formula & symmetry & functional & formation energy [eV/atom] & experimental value \\
\hline
MnVO₄ & C2/m & r2SCAN+U+rVV10 & -2.17 & - \\
Cu₂O(SO₄) & P-1 & r2SCAN+rVV10 & -1.12 & Cu2O(SO4) (C2/m): formation enthalpy = -927.6 kJ/mol, or -1.202 eV/atom (298 K) \\
Ba₂Ir₃In & R-3m & DFT (r2SCAN) & -0.19 & - \\
CsAc₂CuS₄ & Cmcm & r2SCAN+rVV10 & -1.94 & - \\
K₂CdGe & Cmcm & DFT (r2SCAN) & -0.21 & - \\
Li₂O & P6₃mc & DFT (PBE) & -1.80 & Li2O (Fm-3m): formation enthalpy = -596 kJ/mol, or -2.06 eV/atom (298 K) \\
BiCuS₂ & R-3m & r2SCAN+rVV10 & -0.25 & BiCuS2 (Pnma): formation enthalpy = -138.2 kJ/mol (298 K, EMF) \\
CaIrAl₄Si₂ & P4/mmm & DFT (r2SCAN) & -0.60 & - \\
β-GaSe & P6₃/mmc & r2SCAN+rVV10 & -0.68 & GaSe (phase not stated): formation enthalpy = -158.99 kJ/mol (298 K) \\
RbLiSO4 & Pna21 & PBE0 & -1.98 & - \\
CuHg₂Te₂I & Cmc2₁ & r2SCAN+rVV10 & -0.17 & - \\
La₄OsBrCl₃ & P-1 & HSEsol & -1.62 & - \\